Formula & System & Functional & Remark & Result \\
\hline
hydroxylated m-ZrO$_2$(001) at a bridging OH coverage of 7.5 nm⁻² & C atom (in C6H17HfN2O; bonded to 3 H and N; one of 2 alike) of the adsorbed product of the step O-Hf(NEtMe)3* + H2O → O-Hf(NEtMe)2(OH)* + HNEtMe (earlier: Hf(NEtMe)4 binds at O-H and loses NEtMe as HNEtMe), θ = 0.93 nm⁻² & r2SCAN+rVV10 & the product may have lower forms & minimum bond distance r$_{min}$(C–H) 1.09 angstrom; largest bond length d(C–H) 1.10 angstrom; length of the C–N bond 1.45 angstrom; height above the topmost non-hydrogen atom of the adsorbate-free surface 3.8 angstrom \\
pristine molybdenum (110) substrate & C atom (bonded to 2 H, C and Si) of intact adsorbed (3-aminopropyl)triethoxysilane, θ = 0.65 nm⁻² & r2SCAN+rVV10 & - & minimum bond distance r$_{min}$(C–H) 1.10 angstrom; largest bond length d(C–H) 1.13 angstrom; bonded C–C distance 1.54 angstrom; length of the C–Si bond 1.87 angstrom; height above the topmost non-hydrogen atom of the adsorbate-free surface 2.9 angstrom \\
adsorbate-free β-Ga$_2$O$_3$(010) & C atom (in C2H6N; bonded to 3 H and N; C-N 1.40 Å) of reacted SiH(NMe2)3 (split into C4H12N2Si (on Ga and O), H (on Ga) and C2H6N (on Ga)), θ = 0.73 nm⁻² & r2SCAN+rVV10 & the surface is metastable, as it has a lower form; other products may be lower & minimum bond distance r$_{min}$(C–H) 1.09 angstrom; largest bond length d(C–H) 1.20 angstrom; height above the topmost non-hydrogen atom of the adsorbate-free surface 2.0 angstrom \\
bare AlN(10-10) & C atom (bonded to 2 H and C, and to Al of the surface) of intact adsorbed AlEt3, coverage 1.08 per nm² & r2SCAN+rVV10 & partly dissociated, with a bond stretched by over 18%; at best metastable, as a reacted form is lower & minimum bond distance r$_{min}$(C–H) 1.10 angstrom; largest bond length d(C–H) 1.11 angstrom; bonded C–C distance 1.54 angstrom; C–Al bond length to the surface 2.08 angstrom; height above the topmost non-hydrogen atom of the adsorbate-free surface 2.1 angstrom \\